First-principles data

With r2SCAN, we obtain for LaYRhIr [F-43m] a plasma frequency of 3.69 eV, a rms Fermi velocity of 4.62 ×10⁵ m/s and a resistivity times mean free path of 19.3 ×10⁻¹⁶ Ω m².
Calculations on Ta₂MnRu₃ [P4/mmm, #123] with r2SCAN yield a plasma frequency of 2.76 eV, a rms Fermi velocity of 3.88 ×10⁵ m/s, a resistivity times mean free path of 26.5 ×10⁻¹⁶ Ω m², a lowest plasma frequency of 1.58 eV, a highest plasma frequency of 3.20 eV and a resistivity times mean free path along best axis of 19.6 ×10⁻¹⁶ Ω m².
Calculations on Ni₃Cu₂Si₂ [R-3m, #166] with r2SCAN yield a plasma frequency of 5.62 eV, a rms Fermi velocity of 6.51 ×10⁵ m/s, a resistivity times mean free path of 10.5 ×10⁻¹⁶ Ω m², a lowest plasma frequency of 4.20 eV, a highest plasma frequency of 6.21 eV and a resistivity times mean free path along best axis of 9.01 ×10⁻¹⁶ Ω m².
Calculations on LaRuPtGe₂ [P4/nmm, #129] with r2SCAN yield a plasma frequency of 3.69 eV, a rms Fermi velocity of 4.78 ×10⁵ m/s, a resistivity times mean free path of 18.8 ×10⁻¹⁶ Ω m², a lowest plasma frequency of 2.65 eV, a highest plasma frequency of 4.11 eV and a resistivity times mean free path along best axis of 15.5 ×10⁻¹⁶ Ω m².
With r2SCAN, we obtain for LaPt₂Sb₂ [P2₁/m, #11] a plasma frequency of 3.49 eV, a rms Fermi velocity of 5.62 ×10⁵ m/s, a resistivity times mean free path of 24.3 ×10⁻¹⁶ Ω m², a lowest plasma frequency of 2.59 eV, a highest plasma frequency of 4.34 eV and a resistivity times mean free path along best axis of 16.0 ×10⁻¹⁶ Ω m².
Calculations on Y₂ZnSi₂ [C2/m, #12] with r2SCAN yield a plasma frequency of 2.94 eV, a rms Fermi velocity of 3.43 ×10⁵ m/s, a resistivity times mean free path of 22.0 ×10⁻¹⁶ Ω m², a lowest plasma frequency of 2.82 eV, a highest plasma frequency of 3.07 eV and a resistivity times mean free path along best axis of 19.9 ×10⁻¹⁶ Ω m².
Calculations on Ba₂Au₃Si [Pmm2, #25] with r2SCAN yield a plasma frequency of 3.06 eV, a rms Fermi velocity of 4.41 ×10⁵ m/s, a resistivity times mean free path of 25.2 ×10⁻¹⁶ Ω m², a lowest plasma frequency of 2.25 eV, a highest plasma frequency of 3.95 eV and a resistivity times mean free path along best axis of 17.5 ×10⁻¹⁶ Ω m².
With r2SCAN, we obtain for RhPt₆Zn [P4/mmm, #123] a plasma frequency of 5.51 eV, a rms Fermi velocity of 4.14 ×10⁵ m/s, a resistivity times mean free path of 7.82 ×10⁻¹⁶ Ω m², a lowest plasma frequency of 4.83 eV, a highest plasma frequency of 5.82 eV and a resistivity times mean free path along best axis of 7.19 ×10⁻¹⁶ Ω m².